Computed values

- Cl₃Sc [R-3, No. 148], p-type carriers: r2SCAN + spin-orbit coupling thermopower S with 1e+18 carriers/cm³ at 600 K 724 μV/K, thermopower S with 1e+19 carriers/cm³ at 600 K 526 μV/K, thermopower S with 1e+20 carriers/cm³ at 600 K 329 μV/K, thermopower S with 1e+21 carriers/cm³ at 600 K 153 μV/K